{"compound": "free pair of neutral lithium and chromium atoms", "system": "lowest electronic state found, head-on collision, vs. center-of-mass energy", "method": "scalar-relativistic MP2", "remark": "not checked against measurements; less sure, as one determinant describes the pair poorly", "r_min at 1 eV [angstrom]": 1.785, "r_min at 3 eV [angstrom]": 1.513}
{"compound": "free pair of neutral phosphorus and cobalt atoms", "system": "lowest electronic state found, head-on collision, vs. center-of-mass energy", "method": "scalar-relativistic LDA", "remark": "not checked against measurements", "r_min at 1000 eV [angstrom]": 0.4614, "r_min at 3000 eV [angstrom]": 0.3076}
{"compound": "free pair of neutral lutetium and tungsten atoms", "system": "lowest electronic state found, head-on collision, vs. center-of-mass energy", "method": "scalar-relativistic Hartree-Fock", "remark": "not checked against measurements; lacks spin-orbit coupling, which matters here", "r_min at 3 eV [angstrom]": 2.091, "r_min at 10 eV [angstrom]": 1.745, "r_min at 30 eV [angstrom]": 1.479, "r_min at 100 eV [angstrom]": 1.202}
{"compound": "an isolated pair of neutral Cu and Pt atoms", "system": "lowest electronic state found, head-on collision, by centre-of-mass energy", "method": "scalar-relativistic CCSD(T)", "remark": "not checked against measurements; lacks spin-orbit coupling, which matters here", "r_min at 1 eV [angstrom]": 1.793, "r_min at 3 eV [angstrom]": 1.711, "r_min at 10 eV [angstrom]": 1.553, "r_min at 100 eV [angstrom]": 1.102}
{"compound": "free pair of neutral magnesium and iridium atoms", "system": "lowest electronic state found, head-on collision, vs. center-of-mass energy", "method": "scalar-relativistic LDA", "remark": "not checked against measurements; lacks spin-orbit coupling, which matters here", "r_min at 1 eV [angstrom]": 1.766, "r_min at 3 eV [angstrom]": 1.678, "r_min at 10 eV [angstrom]": 1.494, "r_min at 30 eV [angstrom]": 1.264, "r_min at 100 eV [angstrom]": 1.007}
{"compound": "free pair of neutral helium and sulfur atoms", "system": "lowest electronic state found, head-on collision, vs. center-of-mass energy", "method": "scalar-relativistic ωB97M-V", "remark": "not checked against measurements", "r_min at 1000 eV [angstrom]": 0.1763, "r_min at 3000 eV [angstrom]": 0.0893}
{"compound": "an isolated pair of neutral Ni and Te atoms", "system": "lowest electronic state found, head-on collision, by centre-of-mass energy", "method": "scalar-relativistic CCSD(T)", "remark": "not checked against measurements", "r_min at 10 eV [angstrom]": 1.551, "r_min at 30 eV [angstrom]": 1.347, "r_min at 100 eV [angstrom]": 1.093}
{"compound": "an isolated pair of neutral Hf atoms", "system": "lowest electronic state found, head-on collision, by centre-of-mass energy", "method": "scalar-relativistic r²SCAN", "remark": "not checked against measurements", "r_min at 300 eV [angstrom]": 0.968, "r_min at 1000 eV [angstrom]": 0.747, "r_min at 3000 eV [angstrom]": 0.570}